Calculated properties

SnSi3 [#156], substitutional Ga impurity at the Sn site (Ga_Sn), 1 of 9 replaced | LDA (remark: doubtful: it includes the strain energy of another functional's geometry) | energy of substitution: -0.29 eV
perovskite-type LaRh3B, substitutional P impurity at the B site (P_B), 1 of 8 replaced | r2SCAN | energy of substitution: -0.77 eV
MgYAg [#157], substitutional Sr impurity at the Y site (Sr_Y), 1 of 9 replaced | r2SCAN+D3(BJ)-ATM (remark: doubtful: it includes the strain energy of another functional's geometry) | energy of substitution: 0.49 eV
cubic ReO3 [#221], substitutional vanadium impurity at the Re site, 1 of 8 replaced | PBEsol (remark: doubtful) | energy of substitution: -1.59 eV
zinc-blende SiGe [#216], substitutional P impurity at the Ge site (P_Ge), 1 of 16 replaced | PBE | energy of substitution: 0.48 eV
ilmenite-type LiAsO3, substitutional Bi impurity at the As site (Bi_As), 1 of 8 replaced | PBEsol (remark: doubtful: it includes the strain energy of another functional's geometry) | energy of substitution: 2.40 eV
TaNbS3Se [#156], substitutional Bi impurity at the Ta site (Bi_Ta), 1 of 4 replaced | PBE+D3(BJ) | energy of substitution: 4.31 eV
HfTi4N5 [#166], substitutional Zr impurity at the Hf site (Zr_Hf), 1 of 4 replaced | PBEsol | energy of substitution: 0.00 eV